Compound	Space group	System	Theory	Remark	Result	experiment
BaGaO(BO3)	P3	-	r²SCAN	-	electronic part of the relative permittivity (εel) 3.08; minimum optical phonon frequency at q = 0 101 cm^-1; wavenumber of the highest vibrational mode at the Brillouin zone center with TO–LO splitting 1368 cm^-1; mean wavenumber of the polar vibrational modes 142 cm^-1	-
PbZrI6	R3	-	rev-vdW-DF2	-	cell volume per atom 41.2 Å3/atom	-
SrLaFe2N3	C2	-	r2SCANh	-	r2SCANh band gap 1.80 eV; minimum direct gap minus fundamental gap from r2SCANh 0.08 eV	-
LaPtSi	I41md	-	GGA-PBEsol	-	electron-phonon-coupling-weighted log-average phonon energy 12.1 meV; London magnetic penetration depth of the defect-free crystal 92 nm; coherence length ξ of the defect-free superconductor 42 nm; relative width of the superconducting gap distribution on the Fermi surface 56 %	-
Sr2PdTl	Fm-3m	-	r²SCAN	-	net spin moment 0.00 μB per atom	-
Pb2ZnO2I2	C2/m	-	r2SCAN+rVV10	-	computed direct band gap 2.80 eV	-
Yb3Mg	Pm-3m	-	r2SCAN+rVV10	-	cell volume per atom 30.9 Å3/atom	-
RbTl4Br5	P4/mmm	-	r2SCAN+rVV10	-	E_f -1.16 eV per atom	-
Cs3Tl(TeO3)2	Cm	-	r2SCAN with spin-orbit coupling	-	Rashba parameter at the conduction band minimum (r2SCAN) 0.52 eV Å; fraction of the CBM spin texture along a single axis (r2SCAN) 99 %; overall single-axis fraction of the CBM spin texture (r2SCAN) 95 %; valley splitting at the valence band maximum (r2SCAN) 0.000 meV	-
NaCaI3	R3c	-	r2SCAN+rVV10, averaged at 300 K	-	average effective mass of holes 1.87 m_e	-
AlTiTaO6	P312	-	r2SCAN, of the electrons alone, at long wavelengths	-	refr. index 2.346; double refraction 0.055	-
full-Heusler LiPd2Si	-	-	r²SCAN	-	flat-surface solar absorptance 26 %; plasmonic quality factor −ε1/ε2 at 633 nm 1.77; reflectance at 633 nm 73 %; visible light transmittance of a film 10 nm thick 58 %	-
NaNbN2	R-3m	-	r2SCANh	-	cell volume per atom 11.8 Å3/atom	-
α-BiB3O6	C2	gap: HSE06, wavelength: 589, thickness: 500	PBE with spin-orbit coupling, by independent particles and with the shift to HSE06's gap	-	ε∞ (IPA+SOC) 3.47	-
CsRbHfF6	F-43m	-	HSE	-	computed direct band gap 9.36 eV	-
AgSb2Se3Cl	C2/m	-	HSE06 with spin-orbit coupling	-	computed band gap 1.52 eV	-
BaHg2In6	P4/mmm	wavelength: 633, thickness: 10	GGA-PBEsol	-	CIE 1976 colour parameter b* -1; C* 1; flat-surface solar absorptance 18 %; visible light transmittance of a film 10 nm thick 17 %; width of the spectral range with hyperbolic behavior 0.00 eV; ΔR between polarizations at 633 nm 9 points	-
PtZnGe	F-43m	-	linear response in r2SCAN	-	electron-phonon coupling constant λ 1.17	-
Dy4B7N7Cl12	P3	-	r2SCAN+rVV10	4f levels left out	computed band gap 2.76 eV	-
CLYC (Cs2LiYCl6)	-	-	r2SCAN+rVV10	-	E_f -2.54 eV per atom	-
RbVMoO6	Cc	-	r²SCAN	-	electronic part of the relative permittivity (εel) 4.88; min. optical phonon freq. 49 cm^-1; wavenumber of the highest vibrational mode at the Brillouin zone center with TO–LO splitting 947 cm^-1; maximum refractive index n over all polarization directions 2.29; largest principal Born effective charge of Mo 9.70 e	-
LuBi2S4Cl	C2/m	-	r²SCAN	-	net spin moment 0.00 μB per atom	-
Ti4MoC4N	R-3m	-	PBEsol, Reuss's bound at 300 K	-	PBEsol Reuss bulk modulus KR at 300 K 283 GPa	-
Ti3Se4	C2/m	-	r²SCAN	-	density ρ 5.41 g/cc; E_compound − E_competing phases 10 meV atom⁻¹; cohesive energy of the solid 4.81 eV per atom; electronic density of states at the Fermi level N(EF) 0.40 per eV per atom	-
ZnBeCl4	I-4	-	r²SCAN	-	net spin moment 0.00 μB per atom	-
CeY2O4Cl2	I4/mmm	-	r²SCAN	-	cell volume per atom 15.7 Å3/atom	-
LiRh3	Imm2	-	phonons alone in PBEsol, at 300 K	-	electronic mean free path ℓ at T = 300 K 6.3 nm	-
LaPd2Si	Pnma	-	r²SCAN	-	density ρ 8.21 g/cc; E_compound − E_competing phases 17 meV atom⁻¹; cohesive energy of the solid 5.14 eV per atom; electronic density of states at the Fermi level N(EF) 0.39 per eV per atom	-
Li2Sb	Cmcm	-	r2SCAN+rVV10	-	density ρ 3.69 g/cc; cohesive energy of the solid 2.58 eV per atom; electronic density of states at the Fermi level N(EF) 0.104 per eV per atom	Li2Sb (Mg2Ga type, P-62c): density = 3.79 g/cm³ (directly measured density)
Pd2PtAg	Cmmm	-	r²SCAN	-	cell volume per atom 15.4 Å3/atom	-
LuRh2In	Fm-3m	-	PBEsol, at 300 K with vibrations	-	V(300 K) from PBEsol including phonons 17.15 Å3/atom	-
Nd2ReOs3B4	C2	-	r²SCAN	4f levels left out	computed band gap 0.00 eV	-